Computed values

- Ca2HfO4 in Pbam: r²SCAN static dielectric constant 17.2
- LiGaRh4O8 in F-43m: r²SCAN static dielectric constant 10.0
- AgCuInGaTe4 in I-4: r2SCAN and r2SCAN+rVV10 static dielectric constant 13.0
- CaCu6La4S10 in P-1: r²SCAN static dielectric constant 17.7
- Ga2S2Se in I41md: r2SCAN and r2SCAN+rVV10 static dielectric constant 7.6
- La4N2Se3 in C2/c: r2SCAN and r2SCAN+rVV10 static dielectric constant 19.0
- As2BaSr in P-62m: r2SCAN and r2SCAN+rVV10 static dielectric constant 12.0
- Pd3Rb2S4 in Fmmm: r²SCAN static dielectric constant 9.6